Al1 Mo2 Nb1 in Cmmm | r2SCAN | mean ε2 of the transitions between bands from 800 to 2500 nm 66.8 | mean absorption of a small sphere in water from 700 to 1350 nm 3.0 μm² per μm³ | mean absorption of a small sphere in water from 400 to 700 nm 10.0 μm² per μm³
Pd5CdS in P4/mmm | r2SCAN | mean ε2 of the transitions between bands from 800 to 2500 nm 45.8 | mean absorption of a small sphere in water from 700 to 1350 nm 3.3 μm² per μm³ | mean absorption of a small sphere in water from 400 to 700 nm 17.4 μm² per μm³
C1 Ho5 Si3 in P63/mcm | r2SCAN | mean ε2 of the transitions between bands from 800 to 2500 nm 22.2 | mean absorption of a small sphere in water from 700 to 1350 nm 6.5 μm² per μm³ | mean absorption of a small sphere in water from 400 to 700 nm 15.3 μm² per μm³
Bi8 Se1 Sn1 in R-3m | r2SCAN+rVV10 | mean ε2 of the transitions between bands from 800 to 2500 nm 177.0 | mean absorption of a small sphere in water from 700 to 1350 nm 0.4 μm² per μm³ | mean absorption of a small sphere in water from 400 to 700 nm 2.5 μm² per μm³
Ca4 Ir1 Sr1 in I4/m | r2SCAN | mean ε2 of the transitions between bands from 800 to 2500 nm 26.9 | mean absorption of a small sphere in water from 700 to 1350 nm 7.8 μm² per μm³ | mean absorption of a small sphere in water from 400 to 700 nm 46.6 μm² per μm³
La4GeI5 in C2/m | r2SCAN+rVV10 | mean ε2 of the transitions between bands from 800 to 2500 nm 7.1 | mean absorption of a small sphere in water from 700 to 1350 nm 14.2 μm² per μm³ | mean absorption of a small sphere in water from 400 to 700 nm 12.5 μm² per μm³
Hg2 In3 in I4/mmm | r2SCAN | mean ε2 of the transitions between bands from 800 to 2500 nm 29.9 | mean absorption of a small sphere in water from 700 to 1350 nm 1.5 μm² per μm³ | mean absorption of a small sphere in water from 400 to 700 nm 7.1 μm² per μm³
Cu2 Ge1 in P-62m | r2SCAN | mean ε2 of the transitions between bands from 800 to 2500 nm 50.0 | mean absorption of a small sphere in water from 700 to 1350 nm 2.8 μm² per μm³ | mean absorption of a small sphere in water from 400 to 700 nm 17.5 μm² per μm³
Ir4Sn7Ge in P-43m | r2SCAN | mean ε2 of the transitions between bands from 800 to 2500 nm 25.5 | mean absorption of a small sphere in water from 700 to 1350 nm 6.4 μm² per μm³ | mean absorption of a small sphere in water from 400 to 700 nm 20.1 μm² per μm³
Zr5Te4 in I4/m | r2SCAN | mean ε2 of the transitions between bands from 800 to 2500 nm 30.4 | mean absorption of a small sphere in water from 700 to 1350 nm 7.3 μm² per μm³ | mean absorption of a small sphere in water from 400 to 700 nm 19.7 μm² per μm³
Ca4 Ir6 O19 in I23, wavelength: 633, thickness: 10 | r2SCAN | mean ε2 of the transitions between bands from 800 to 2500 nm 21.2
Ga1 In6 in Pbcm | r2SCAN | mean ε2 of the transitions between bands from 800 to 2500 nm 110.5 | mean absorption of a small sphere in water from 700 to 1350 nm 1.1 μm² per μm³ | mean absorption of a small sphere in water from 400 to 700 nm 4.1 μm² per μm³